Simulation summary

formula & symmetry & system & theory & work function [eV] & observed \\
\hline
monoclinic BiTeSe$_4$ & P2/m & (100) slab & r²SCAN+D3 & 5.81 & - \\
rhombohedral Fe$_3$Co$_2$ & R$\bar{3}$m & (0001) slab & DFT (r2SCAN) & 4.00 & - \\
η2-CuAl & - & (40$\bar{1}$) slab & DFT (PBEsol) & 4.44 & - \\
tetragonal Nb$_4$Sn$_3$ & I4/mmm & (001) slab & DFT (r2SCAN) & 4.51 & - \\
monoclinic Zr$_3$NiGa$_3$ & C2/m & (113) slab, no spin & DFT (r2SCAN) & 4.29 & - \\
monoclinic NiZr$_2$S$_4$ & C2/m & (100) slab & DFT (r2SCAN) & 4.71 & - \\
monoclinic Sc$_6$SiS$_5$ & C2/m & (10$\bar{1}$) slab & DFT (r2SCAN) & 2.99 & - \\
SnTe2 & P-3m1 & (0001) surface & vdW-DF3-opt2 & 5.20 & - \\
orthorhombic Sc$_3$SbTe$_2$ & Immm & (105) slab & r²SCAN+rVV10 & 3.32 & - \\
triclinic Ti$_7$Ta$_8$SnC$_{16}$ & P$\bar{1}$ & (301) slab & DFT (r2SCAN) & 3.66 & - \\
tetragonal GeMoO$_4$ & I4$_1$md & (100) slab & DFT (r2SCAN) & 5.12 & - \\
tetragonal Sr$_3$Sn$_4$Sb & I4/mcm & (100) slab & r²SCAN+rVV10 & 3.49 & - \\
orthorhombic LaNiGe$_2$ & Cmcm & (110) slab, no spin & DFT (r2SCAN) & 2.94 & - \\
rhombohedral Zr$_3$Ru$_4$In & R$\bar{3}$m & (01$\bar{1}$8) slab & DFT (r2SCAN) & 4.26 & - \\
ZrSb & P63/mmc & (10-10) surface & DFT (r2SCAN) & 4.15 & - \\
tetragonal WSi$_2$ & - & (110) slab & DFT (r2SCAN) & 4.22 & WSi2 (I4/mmm): work function 4.7 eV (300 K) \\